Calculated properties

Formula & Space group & Case & Theory & Remark & net magnetization [μB per atom] \\
\hline
FeMn$_{3}$Ca$_{6}$O$_{12}$ & R32 & - & DFT (r2SCAN) & - & 0.23 \\
NiPtCo$_{6}$ & P4/mmm & - & DFT-PBEsol & - & 1.37 \\
MgCoO2 & Pmn21 & - & DFT (r2SCAN) & not the ground state & 0.75 \\
ordered Rb$_{1.5}$K$_{0.5}$MnF$_{6}$ & P$\bar{4}$m2 & - & DFT (r2SCAN) & - & 0.33 \\
V$_{3}$NbO$_{8}$ & Cmmm & - & DFT (r2SCAN) & - & 0.33 \\
MoFe3Ge4 & R3 & - & DFT-PBEsol & doubtful & 0.49 \\
CoMnS & P4$_{2}$/mmc & - & DFT-PBEsol & - & 1.52 \\
VTiO$_{4}$ & I$\bar{4}$m2 & +3.6% biaxial strain in the (001) plane & DFT-PBE & - & 0.16 \\